| formula | symmetry | method | result |
|---|---|---|---|
| Hf<sub>2</sub>TiB<sub>2</sub> | Immm, #71 | r2SCAN meta-GGA | magnitude of the Ti quadrupole coupling constant 39.6 MHz; maximum titanium nuclear quadrupole resonance (NQR) frequency 8.11 MHz; B-site V<sub>zz</sub> -0.48 ×10²¹ V/m²; EFG asymmetry parameter η at the B site 0.93; magnitude of the B quadrupole coupling constant 0.472 MHz; maximum boron nuclear quadrupole resonance (NQR) frequency 0.267 MHz |
| Ti3Rh4Au | P4/mmm | r2SCAN meta-GGA | volume 14.9 Å³/atom |